Calculated properties

rev-vdW-DF2 predicts that the conversion of Ta(CH3)2NCl2* + H* to Ta(CH3)NCl2* + CH4* on the N termination of ε-TaN(10-11) (remark: a lower path, on which other bonds change too, may exist; a much lower path may exist) has a Ta-C distance in the transition state (breaking bond) of 2.35 Å, a C-H distance in the transition state (forming bond) of 1.55 Å, a magnitude of the transition state's imaginary frequency (rigid slab) of 593 cm-1, a net Bader charge on the adsorbate in the transition state of -1.08 e and a zero-point correction to the forward barrier of 0.00 eV.
rev-vdW-DF2 predicts that Ta(CH3CH(CH2)CH3)Br4(ad) → TaBr4(ad) + CH3CH(CH2)CH3(ad) on Al3Ta(110) (Al-terminated) (remark: the barrier may be too low, as DFT didn't follow the whole path) has a Ta-C distance in the transition state (breaking bond) of 3.23 Å, a magnitude of the transition state's imaginary frequency (rigid slab) of 37 cm-1, a net Bader charge on the adsorbate in the transition state of -2.32 e and a zero-point correction to the forward barrier of -0.04 eV.
rev-vdW-DF2 predicts that the reaction Ta(Cp)* + H* → Ta* + CpH* on Si-terminated TaSi2(10-12) (remark: the saddle is only one stage's, and another may be higher; DFT didn't follow the whole path) has a Ta-C distance in the transition state (breaking bond) of 3.65 Å, a C-H distance in the transition state (forming bond) of 1.10 Å, a magnitude of the transition state's imaginary frequency (rigid slab) of 55 cm-1, a net Bader charge on the adsorbate in the transition state of -0.06 e and a zero-point correction to the forward barrier of -0.04 eV.